Gd3ScO6 [Cmc21] / r2SCAN meta-GGA / volumetric mass density 7.23 g cm⁻³ / energy above the convex hull of competing phases 58 meV atom⁻¹ / cohesive energy 7.02 eV atom⁻¹
HfO₅Sc₂ [C2/c] / r2SCAN meta-GGA / ion-clamped dielectric constant 4.26 / lowest zone-center optical phonon frequency 111 cm^-1 / highest zone-centre phonon wavenumber with the longitudinal-optical (LO) correction 784 cm^-1
Mg₅O₃₆PtV₁₂ [C2/m], (201) face / r2SCAN meta-GGA (remark: may be polar) / γ_surf 0.84 J m-2
AsCaCdHO₅ [C2/c] / r2SCAN meta-GGA / formation enthalpy -1.87 eV atom⁻¹
C₃Sc₄ [I4̄3d] / HSE06 hybrid DFT / calculated E_g 0.97 eV
KO₃W [Pn3̄], V_O× defect, O-rich / r2SCAN meta-GGA / defect formation enthalpy ΔH_f 5.52 eV
Rh₃Y₄ [I4̄3d] / r2SCAN meta-GGA / atomic volume 22.5 A^3/atom
CCl₂Sc₂ [R3̄m] / rev-vdW-DF2 / volumetric mass density 3.20 g cm⁻³ / energy above the convex hull of competing phases -43 meV atom⁻¹
Ge₈Hf₄Nb₄Sb₄Te₄Tl [Cmmm] / r2SCAN+rVV10 / G-modulus 42 GPa / modulus of elasticity in tension 104 GPa
NiTe₂ (nickel ditelluride) [Pnnm] / r2SCAN meta-GGA / volumetric mass density 7.63 g cm⁻³ / energy above the convex hull of competing phases 67 meV atom⁻¹ / DOS(E_F) 0.57 per eV per atom; vs observed: NiTe2 (melonite, P-3m1): density = 7.35 g/cm³ (average value)
AsIn₄P₂Sb [C2] / HSE06 hybrid DFT / calculated minimum direct band gap 0.81 eV / calculated SOC-corrected band gap 0.70 eV
B₄Nb₃W [Amm2], copper dissolved at low concentration / r2SCAN meta-GGA / enthalpy of solution of Cu 1.39 eV / Cu solution enthalpy at saturation 1.39 eV / misfit volume of Cu 7.1 Å³ / heat of solution at saturation minus that from the element 0.00 eV
Br₄₈Ni₂Zr₂₅ [R3m], (112̄0) face / r2SCAN+rVV10 / γ_surf 0.88 J m-2
Cs₈O₉RaTi₂ [P1] / r2SCAN meta-GGA / volumetric mass density 4.97 g cm⁻³ / energy above the convex hull of competing phases 44 meV atom⁻¹ / cohesive energy 4.30 eV atom⁻¹
C₂N₆Si₂Zr₅ [R3̄m] / r2SCAN meta-GGA / atomic volume 11.6 A^3/atom
Ag₁₈Ba₃K₂ [P6/mmm] / r2SCAN+rVV10 / volumetric mass density 6.34 g cm⁻³ / cohesive energy 2.90 eV atom⁻¹ / DOS(E_F) 0.375 per eV per atom
LiCa2Mg2AlN4 [C2/m] / r2SCAN meta-GGA / G-modulus 86 GPa / modulus of elasticity in tension 205 GPa
KNa₂NbS₄ [P4̄2₁c] / r2SCAN+rVV10 / magnetic moment 0.00 μ_B/atom
Cu₄MgTh [F4̄3m] / r2SCAN meta-GGA / volumetric mass density 8.75 g cm⁻³ / cohesive energy 4.02 eV atom⁻¹ / DOS(E_F) 0.304 per eV per atom
Cu₂LiO₄Ta [C2/c] / HSE06 hybrid DFT / calculated E_g 3.45 eV
As₁₆CrGa₁₂Mg₃ [I4̄3m] / r2SCAN+rVV10 / magnetic moment 0.00 μ_B/atom
KMgP [P4/nmm], Si_P defect / the study of a defect (r2SCAN, against HSE06's band edges, with one trapped carrier's self-interaction removed) / mid-gap defect formation energy in the most favourable chemical-potential limit 0.75 eV / acceptor PL peak energy 1.06 eV / classical energy barrier to non-radiative capture at the defect 0.85 eV
NiRh2Bi6 [Cm] / r2SCAN meta-GGA / calculated E_g 0.00 eV
BaAgTeF [R-3m], interstitial H / the study of a defect (r2SCAN+rVV10, against HSE06's band edges) / E_f(H_i⁺, E_F = E_VBM) 1.18 eV / mid-gap defect formation energy in the most favourable chemical-potential limit 0.37 eV